compound, case, method, remark, result
otherwise H-covered AlN(0001), "reaction NH2* + H* → NH3(g) (recombinative desorption) at two neighbouring top atoms (Al-NH2 and Al-H), H on three top atoms in four, 1.00 nm² cell", HSE06-D3(BJ)//r²SCAN+rVV10, not checked against measurements; the path was followed in a higher electronic state; the surface rearranged as it relaxed, "reaction energy (to the adsorbed products, before desorption) 1.87 eV; desorption energy of the gas-phase product 2.40 eV"
clean copper (111) surface, "reaction OctSH → SH* + C8H17* (OctSH = 1-octanethiol), 1.48 nm² periodic slab model", r²SCAN+rVV10, not checked against measurements, energy change of reaction from isolated reactants to adsorbed products -1.76 eV
reaction MoF* → Mo* + F* on Mo(110) precovered with 10.7 F per nm², periodic surface cell of 1.12 square nanometres, rev-vdW-DF2, "this method puts whole depositions too far uphill; the layer rearranges into a higher form than its reference, and a lower one may exist; the layer has a lower arrangement that the search missed", reaction energy with each species adsorbed separately 0.14 eV
"Si(100)-(2×1), with one H on each dimer atom", "reaction Si-H* + HfCp2Cl2 → Si-Hf(C5H5)Cl2* + CpH (HfCp2Cl2 = dichlorobis(cyclopentadienyl)hafnium), 1.18 nm² cell", optB88-vdW//r²SCAN+rVV10, not checked against measurements, energy change of reaction from isolated reactants to adsorbed products 0.57 eV; reaction energy from the separated reactants to the separated products 0.70 eV; desorption energy of the gaseous by-product 0.13 eV
"otherwise H-covered Si(001)-2×1, with one As atom in the nearest like top site that isn't bonded to the site", "reaction Cl* + H* → HCl(g) (recombinative desorption) at neighbouring atoms of two dimers in one row (Si-Cl and Si-H), no H on As, 2.36 nm² cell", RPBE//r²SCAN+rVV10, not checked against measurements, ΔE_rxn (separated products) 2.74 eV; reaction energy with products still adsorbed 2.71 eV; desorption energy of the gaseous product 0.03 eV
hydroxylated SiO2(101) in the α-cristobalite phase with 4.9 single (Q³) silanol sites per nm², "reaction OH* + aniline → NHPh* + H2O, 1.63 nm² periodic slab model", ωB97M-V//r²SCAN+rVV10, not checked against measurements, "energy change of reaction from isolated reactants to adsorbed products 0.03 eV; reaction energy from the separated reactants to the separated products 0.59 eV; energy of the separated products relative to the separated reactants, with surface annealing 0.12 eV; desorption energy of the gaseous by-product 0.55 eV"
a-Al2O3, "reaction Al-O + NH3 → Al-NH2 + H-O of one molecule with one Al-O bond, one bond selected for low E_TS, r = 1.83 Å, CN(attacked Al) = 5 O, CN(leaving O) = 3 Al, θ(Al–O–Al) = 118° and 148° relative to the bond", r²SCAN on r²SCAN+rVV10 geometries, the same calculation in r2SCAN+rVV10 missed its lab check on reaction energies; a learned potential made the glass; other bonds change too; the search is unsure in glasses with a metal; includes a lasting rearrangement of the glass, reaction energy relative to the gas-phase molecule and the pristine glass (negative = exothermic) 0.41 eV
"Si0.5Ge0.5(100)-(2×1), with one F on each dimer atom", "etch step (*Ge)SiF3 + F(g) → *Ge• + SiF4(g) (F• breaking the last Si-Ge back bond, from the Si side; once the site has reacted with 2 F2), at a site where one Si atom starts bonded to F at 1.56, F at 1.59, F at 1.59, Ge at 2.36 Å, 1.22 nm² cell", RPBE//r²SCAN+rVV10, not checked against measurements; its electronic state is in doubt; one random arrangement of the alloy, "reaction energy with products still adsorbed, relative to the separated reactants -4.85 eV; product desorption energy -0.25 eV"
reaction IrCp(CO)2* → IrCp(CO)* + CO* on Ir(211), -, RPBE//rev-vdW-DF2, this method puts whole depositions too far uphill; a pose with a barely broken bond is lower, reaction energy with each species adsorbed separately -0.93 eV
surface reaction cyclo[CH(O)CHCHCHCHCH](ads) → C6H6(ads) + O(ads) on Rh(111), -, rev-vdW-DF2, not checked against measurements, reaction energy with each species adsorbed separately -1.00 eV
Ti(CH3)(NH)Cl3 + H → Ti(NH)Cl3 + CH4 reaction with all species adsorbed on N/Ti-terminated TiN(100), -, r²SCAN+rVV10//rev-vdW-DF2, this method puts whole depositions too far uphill, reaction energy with each species adsorbed separately -1.34 eV
dissociation of Ta(NH2)F4* into Ta(NH2)F3* and F* on N-terminated ε-TaN(10-11), -, optB88-vdW//rev-vdW-DF2, this method puts whole depositions too far uphill, reaction energy with each species adsorbed separately -1.01 eV